First-principles data

MACE-MPA-0 (machine-learned potential) gives LiO$_{2}$ (lithium superoxide) (P4$_{2}$/mnm, tetragonal) (remark: doubtful: it relaxed to a cell whose proportions differ from the given one's by over 8%) an energy of formation of -0.9 eV/atom.
r2SCAN meta-GGA gives Pb3 S3 Se1 Zn1 (Pmmm, orthorhombic) an energy of formation of -0.6 eV/atom.
PET-OMat-S (machine-learned potential) gives Ge1 Se3 Sn2 Te1 (P1, triclinic) (P1 chemical order, 46% hetero-pairs) an energy of formation of -0.3 eV/atom.
DFT (PBEsol) predicts that Ba1 O8 V3 (C2/m, monoclinic) has an energy of formation of -2.6 eV/atom.
MACE-MPA-0 (machine-learned potential) gives CoPt12Li3 (P4/mmm) an energy of formation of -0.3 eV/atom.
AM05 predicts that Co1 Pd6 Pt1 Si8 (Pm, monoclinic) (remark: doubtful: it includes the strain energy of another functional's geometry) has an energy of formation of -0.6 eV/atom.
RPA@r2SCAN gives NaAlSe2 (P-3m1) (remark: doubtful: it includes the strain energy of another functional's geometry) an energy of formation of -1.3 eV/atom.
HSE06 hybrid DFT predicts that Al1 O8 Ta2 V1 (I$\bar{4}$, tetragonal) (remark: doubtful: it includes the strain energy of another functional's geometry) has an energy of formation of -2.9 eV/atom.
DFT (PBEsol) predicts that Fe1 Hf1 Mn1 Rh1 (F$\bar{4}$3m, cubic) has an energy of formation of -0.3 eV/atom.
r2SCAN+rVV10 predicts that Co5 Ru4 (I4/mmm, tetragonal) has an energy of formation of 0.2 eV/atom.
HSE06 hybrid DFT predicts that Au2 Bi1 Sn1 (P$\bar{6}$m2, hexagonal) (P$\bar{6}$m2 chemical order, 50% hetero-pairs) (remark: doubtful: it includes the strain energy of another functional's geometry) has an energy of formation of -0.1 eV/atom.
r2SCAN meta-GGA gives Al1 Nb2 Ru5 (Pmmm, orthorhombic) an energy of formation of -0.3 eV/atom.
BEEF-vdW gives AlS2 (P-1) an energy of formation of -0.9 eV/atom.
HSE06 hybrid DFT gives Ca4 Cu5 Ga2 Zn1 (Amm2, orthorhombic) (remark: doubtful: it includes the strain energy of another functional's geometry) an energy of formation of -0.2 eV/atom.
DFT (PBEsol) predicts that C1 Ge3 Si1 (Imm2, orthorhombic) has an energy of formation of 0.4 eV/atom.
r2SCAN meta-GGA predicts that Cd6 Se5 Te3 Zn2 (P3m1, trigonal) has an energy of formation of -0.7 eV/atom.